Calculated properties

[PBEsol] tetragonal Ag₅FCl₄ [I4/mmm], -1.2% isotropic strain within the (001) plane: volume per atom = 20 A^3/atom
[PET-OMat-S (machine-learned potential)] SrTiV2O8 [P-3m1], +3.6% biaxial strain in the (11-20) plane: volume per atom = 16 A^3/atom
[r2SCAN] monoclinic TiMo₃W₂PtCu [Pm]: volume per atom = 15 A^3/atom
[LDA] Hf2NiRh [P4/mmm]: volume per atom = 16 A^3/atom
[HSE03] tetragonal Sc₂Pd₂Pb [P4/mbm]: volume per atom = 20 A^3/atom
[SevenNet-0 (machine-learned potential)] Pd8Ga2Bi [C2/m]: volume per atom = 16 A^3/atom
[PET-OMat-S (machine-learned potential)] monoclinic Pb₃Ge₅Se₂Te₆ [Cm], +1% strain applied along the [100] axis: volume per atom = 30 A^3/atom
[MACE-MPA-0 (machine-learned potential)] monoclinic PbTiP₂O₈ [C2/m]: volume per atom = 14 A^3/atom